Q: What does optB88-vdW//rev-vdW-DF2 give for the elementary step SiCl₄* + * → SiCl₃* + Cl* on tetragonal MoSi₂(112) with Si termination (remark: the same calculation in rev-vdW-DF2 missed its lab check)?
A: The forward barrier E_a,fwd, referenced to the adsorbed reactant is 0.87 eV and the energy of the activated complex relative to the reactant in the gas phase is 0.36 eV.

Task: estimate the PBE0-D3(BJ)//ωB97X-D3(BJ) result for the gas-phase dissociation MgH(OMe) → Mg(OMe) + H (remark: not checked against measurements).
Answer: D_0 2.78 eV

Task: estimate the r²SCAN result for CaIr₂B₂ (calcium iridium boride) [Fddd] (r²SCAN geometry, a < b < c setting).
Answer: Fermi velocity averaged over the Fermi surface 5.20 ×10⁵ m/s

Task: estimate the r²SCAN result for an O atom (bonded to 2 In and 2 Zn; 3.46 Å from the defect) at interstitial H (charge +1; as a hydroxyl; nearest metals In at 2.6 Å, In at 2.6 Å, Zn at 2.7 Å, Zn at 2.8 Å and Zn at 3.0 Å) in amorphous indium-zinc oxide (2:1 In:Zn) (remark: such values missed their lab check; a learned potential made the glass; includes a lasting rearrangement of the glass; the sign means little, as η is near 1).
Answer: C_Q (e²qQ/h) of ¹⁷O 1.84 MHz and EFG asymmetry parameter η 0.93

Q: What does transition-state theory on HSE06-D3(BJ)//r²SCAN+rVV10 give for the reaction O-SiMe2(NMe2)* + H2O + H2O → O-SiMe2(OH)* + HNMe2 + H2O (co-reactant's ligand exchange; following O-H* + SiMe2(NMe2)2 → O-SiMe2(NMe2)* + HNMe2; the grafted Si is bonded to one O of the surface) on α-cristobalite SiO2(101) with 4.9 single silanols per nm² (1.63 nm² cell) (remark: r2SCAN+rVV10 missed its lab check on barriers)?
A: The log10 of the rate coefficient in s⁻¹ for crossing the barrier out of the adsorbed state at 100 °C is 0.8, the log10 of the rate coefficient in s⁻¹ for crossing the barrier out of the adsorbed state at 200 °C is 3.3, the log10 of the rate coefficient in s⁻¹ for crossing the barrier out of the adsorbed state at 300 °C is 4.9 and the log10 of the rate coefficient in s⁻¹ for crossing the barrier out of the adsorbed state at 400 °C is 6.1.

Q: What does LAK + defect scattering theory give for a Nᵢ center in Al₅W intermetallic [P6₃22] (remark: not checked against measurements; only the initial slope, as a whole at.% may add far less)?
A: The Tr(Δρ_0)/(3c) (c → 0) is 13.0 μΩ cm per at.%.

Task: estimate the harmonic transition-state theory on rev-vdW-DF2 result for CH₃ loss from Si(CH₃)₂(OC(CH₃)(CHC(CH₃)(O)))* to give Si(CH₃)(OC(CH₃)(CHC(CH₃)(O)))* and CH₃* on Ni(111) (remark: this method missed its lab check on barriers).
Answer: log10 of the rate constant of the forward reaction in s⁻¹ at 200 °C 8.4, log10 of the rate constant of the forward reaction in s⁻¹ at 300 °C 9.1, log10 of the rate constant of the forward reaction in s⁻¹ at 400 °C 9.6 and log10 of the backward rate constant in site⁻¹ s⁻¹ at 300 °C and unit coverages 7.3

Q: What does harmonic transition-state theory on rev-vdW-DF2 give for the reaction of adsorbed cyclo[C(CHCH₃)CHCHCHCHCH] with adsorbed O to adsorbed cyclo[C(CHCH₂)CHCHCHCHCH] and OH on Ru(0001) (remark: this method missed its lab check on barriers)?
A: The log10 of the forward rate constant in site⁻¹ s⁻¹ at 200 °C and unit coverages is -2.7, the log10 of the forward rate constant in site⁻¹ s⁻¹ at 300 °C and unit coverages is -0.1, the log10 of the forward rate constant in site⁻¹ s⁻¹ at 400 °C and unit coverages is 1.8 and the log10 of the backward rate constant in site⁻¹ s⁻¹ at 300 °C and unit coverages is 2.6.

Task: estimate the B3LYP-D4/C-PCM with no outer waters result for aqueous [Ti(NO3)(OH)(H2O)4]²⁺ (pentagonal bipyramidal, singlet, ligand bound by 2 O; ligand, in any protonation state: nitrate).
Answer: min. Ti–O bond length (ligand O) 2.128 Å, longest bond length from Ti to the ligand's O 2.134 Å, Ti–OH bond length 1.717 Å, shortest Ti–O_w bond distance 2.079 Å and maximum Ti–O distance to coordinated water 2.092 Å

Task: estimate the r²SCAN+rVV10//rev-vdW-DF2 result for the reaction cyclo[CCCHCHCHCH]* → CCHCHCHCHC* on Si-terminated TiSi(210) (axes b < c < a) (remark: the same calculation in rev-vdW-DF2 missed its lab check).
Answer: forward barrier E_a,fwd, referenced to the adsorbed reactant 1.18 eV

Q: What does r²SCAN with semicore states give for an O atom (bonded to 1 In and 2 Ga at 1.84 to 2.11 Å) in amorphous indium-gallium oxide (1:1 In:Ga) (non-defective cell, melt-quench realization 1) (remark: such values missed their lab check; a learned potential made the glass)?
A: The C_Q (e²qQ/h) of ¹⁷O is 5.22 MHz.

Task: estimate the r²SCAN result for an O atom (bonded to 1 In and 3 Zn; 1.89 Å from the defect) at an O vacancy holding one H (charge -1; as H on metal; the missing O was bonded to 1 In and 2 Zn; nearest metals Zn at 1.8 Å, In at 2.1 Å, Zn at 2.8 Å, Zn at 2.8 Å and Zn at 3.0 Å) in amorphous phase of In-Ga-Zn-O with 1:3:6 cation stoichiometry (remark: such values missed their lab check; a learned potential made the glass; it may ionize in a larger cell; metals trap two of the electrons, and in HSE06 such forms are almost never as stable as charge +1).
Answer: C_Q (e²qQ/h) of ¹⁷O -1.82 MHz and EFG asymmetry parameter η 0.82

Task: estimate the r²SCAN on r²SCAN+rVV10 geometries result for the reaction Hf-N + HF → Hf-F + H-N of one molecule with one Hf-N bond in a-Hf₂Si₂O₅N₂ (averaged over 3 representative bonds) (remark: the same calculation in r2SCAN+rVV10 missed its lab check on reaction energies; a learned potential made the glass; the search is unsure in glasses with a metal; many such bonds gave no path; at some sites the attacked bond doesn't fully break).
Answer: Δ_rE relative to the infinitely separated molecule and glass, negative if exoergic -0.52 eV

Q: What does PBEsol on r²SCAN geometries give for an In atom dissolved interstitially in amorphous SiO₂ (charge state 0, averaged over the lowest-energy site in each cell) (remark: not checked against measurements; a learned potential made the glass)?
A: The formation energy in the In-rich limit (bulk In reference) is 2.47 eV and the solution energy relative to a free In atom is -0.25 eV.

Q: What does rev-vdW-DF2 give for SiFI₃ adspecies on the Si termination of NbSi₂(10-12) (remark: this method missed its lab check on binding energies)?
A: The free energy of adsorption with harmonic vibrational contributions at 200 °C and 10 Pa is 0.59 eV, the free energy of adsorption with harmonic vibrational contributions at 300 °C and 10 Pa is 0.85 eV and the free energy of adsorption with harmonic vibrational contributions at 400 °C and 10 Pa is 1.12 eV.

Q: What does r²SCAN+rVV10 give for orthorhombic Pca2_1 Hf₀.₅Zr₀.₅O₂ with La and Al on 3.12% and 3.12% of the cation sites and compensating V_O on 1.56% of the O sites (at zero stress, one Hf₁₅Zr₁₅LaAlO₆₃ SQS realization, spatially uniform switching, roles of polar and spacer layers exchanged) (remark: not checked against measurements; the band's highest image may be no saddle; another path to the same state is lower)?
A: The energy barrier for polarization reversal is 85.6 meV per formula unit.

Task: estimate the r²SCAN result for GaAs (F-43m) with Zn on 3.7% of the Ga sites (8.1×10²⁰ cm⁻³) (periodic array of neutral dopants, at the undoped r2SCAN lattice) (remark: not checked against measurements).
Answer: calculated band gap change due to dopant-induced lattice strain alone 0.011 eV

Task: estimate the r²SCAN+rVV10//rev-vdW-DF2 result for the dissociation of adsorbed CCN into adsorbed C2 and N on Ir(211) (remark: not checked against measurements).
Answer: reaction energy with each species adsorbed separately -0.93 eV

Task: estimate the DLPNO-CCSD(T)/CBS//B3LYP-D4 plus ωB97M-V/SMD solvation result for the aqueous cleavage of the Si-H bond of Si(OH)2F-H by HF (3 further explicit waters, etchant at 1 mol/L, an alternative to the lowest path found, associative path) (remark: this method missed its lab check).
Answer: ΔG‡ at 25 °C (maximum rise in G from the reactants or any prior minimum) 79.6 kJ mol⁻¹

Q: What does B2GP-PLYP-D3(BJ)//ωB97X-D3(BJ) give for the Sb⁺ + H⁻ ion-pair channel in gas-phase electron–SbH collisions (remark: not checked against measurements; an atom's spin-orbit lowering may be too small)?
A: The thermodynamic threshold (T = 0 K) is 10.51 eV.

Q: What does HSE06 + transition-state theory with r²SCAN prefactors give for interstitial H in amorphous InGaZnO4 of low density (4.75 g/cm³) (168-atom sample no. 7) (remark: a learned potential made the glass; the activation energy is too high, to judge by measurements)?
A: The effective activation energy of defect diffusion, charge state +1, 100 to 400 °C is 1.60 eV and the common logarithm of the pre-exponential diffusion constant D₀ in cm² s⁻¹, charge state +1, 100 to 400 °C is -0.9.

Q: What does harmonic transition-state theory on r²SCAN+rVV10//rev-vdW-DF2 give for the dissociation of adsorbed CH₃N(CH₃)CH₂C(CH₃)(O)O into adsorbed CH₃N(CH₂)CH₂C(CH₃)(O)O and H on Cu(111) (remark: the same calculation in rev-vdW-DF2 missed its lab check on barriers)?
A: The log10 of the rate constant of the forward reaction in s⁻¹ at 200 °C is 5.2, the log10 of the rate constant of the forward reaction in s⁻¹ at 300 °C is 6.7, the log10 of the rate constant of the forward reaction in s⁻¹ at 400 °C is 7.8 and the log10 of the backward rate constant in site⁻¹ s⁻¹ at 300 °C and unit coverages is 10.2.

Task: estimate the HSE06 result for ZrO₂:Sn (polar orthorhombic, Pca2_1) with Sn on 6.25% of cation sites and 1.56% of O sites vacant, the vacancies uncompensated (zero stress, single Zr₃₀Sn₂O₆₃ SQS, single domain, axis 1 ∥ long axis, axis 3 ∥ P (fluorite reference)) (remark: not checked against measurements).
Answer: elastic stiffness constant C44 83 GPa, elastic stiffness constant C55 69 GPa and elastic stiffness constant C66 107 GPa

Task: estimate the r²SCAN+rVV10 result for a free-standing (-201) film of 6 cation layers cut from β (C2/m) Ga2O3 (indexed on a 12.2 × 3.0 × 5.8 Å cell, at +2% biaxial strain, bare) (remark: not checked against measurements).
Answer: surface energy γ (mean of both faces, relative to the equally strained crystal) 1.17 J/m^2, energy relative to the bulk β (C2/m) phase without strain 306.8 meV per cation, energy of the equally strained crystal that it was cut from relative to the bulk β (C2/m) phase without strain 23.8 meV per cation and vacuum-level difference ΔE_vac between the two sides (absolute value) 0.00 eV

Q: What does RPBE//r²SCAN+rVV10 give for the reaction SiHCl* → Si* + HCl(g) (elimination from an adsorbed fragment; the group's Cl leaves with one of its own H atoms) bridging neighbouring atoms of two dimers in one row (Ge and Ge) on otherwise clean Si(001)-2×1, with its top layer of Ge (2.36 nm² cell) (remark: not checked against measurements; the initial surface has a lower form)?
A: The energy of reaction to the separated products is 1.24 eV.

Task: estimate the r²SCAN result for Y on Ga's site in zinc-blende GaP [F-43m] (remark: this charge state isn't settled).
Answer: shortest Y–P bond length, q = 0 2.60 Å and magnitude of the Y displacement from its lattice site for defect charge 0 0.25 Å

Q: What does GGA-PBEsol give for Al diffusion along the coincidence interface of Cu(111) with N-terminated WC-type TaN(0001) (4:3 coincidence cell, rotation angle 30°, TaN strained by -0.6% and -0.6%) (remark: the same calculation in r2SCAN missed its lab check; an idealized interface)?
A: The Q = E_f + E_m along [-101] (E_f = 0 if no defect must form) is 1.10 eV, the Q = E_f + E_m along [1-21] (E_f = 0 if no defect must form) is 1.10 eV, the minimum activation energy over directions, referenced to bulk diffusion is -0.88 eV and the activation enthalpy of s·δ·D_gb relative to volume diffusion, lowest-energy direction is -1.57 eV.

Task: estimate the r²SCAN result for hydrogen trapped by the phosphorus vacancy in molybdenum phosphide [P-6m2] (H coordination: 3 Mo + 1 P) (remark: rough, from a coarse k-mesh).
Answer: trace of the relaxation volume tensor -5.3 Å^3

Q: What does r²SCAN give for monoclinic (P21/c) ZrO2 with Ce on 9.38% of the cation sites (stress-free, one quasi-random Zr29Ce3O64 cell) (remark: not checked against measurements)?
A: The ΔE relative to the polar Pca2_1 phase is -30.5 meV per formula unit.

Q: What does optB88-vdW//rev-vdW-DF2 give for the dissociation of adsorbed CH₃OH into adsorbed CH₃O and H on Mo(111) (remark: not checked against measurements)?
A: The reaction energy with each species adsorbed separately is -1.16 eV.

Task: estimate the rev-vdW-DF2 result for an adlayer of Cp on Si-terminated TaSi₂(10-12) (simulation cell of 2.04 nm² in the surface plane).
Answer: work function at an adsorbate density of 3.9 nm⁻² 4.14 eV, Δq_Bader per adsorbate (mean, negative for electron gain) at 3.9 nm⁻² -0.73 e, work function at an adsorbate density of 4.9 nm⁻² 4.00 eV and Δq_Bader per adsorbate (mean, negative for electron gain) at 4.9 nm⁻² -0.83 e

Q: What does PBEsol on r²SCAN+rVV10 geometries give for an unsupported 4-cation-layer (001) slab cleaved from ferroelectric o-HfO₂ (Pca21) (c as polar axis, positive polar surface functionalized with OH⁻ and negative one with H⁺, areal density 1 per 26 Å² each) (remark: not checked against measurements; sensitive to the arrangement of H)?
A: The electron potential energy in vacuum outside the positive polar surface minus that outside the negative one is 0.01 eV.